compound, symmetry, system, method, mean Cd 3d5/2 binding energy with a core hole [eV], range of the Cd 3d5/2 binding energies over the sites [eV]
Cd5Te4Cl2, No. 15, element: Cd, "r2SCAN, with a core hole", 404.60, 0.24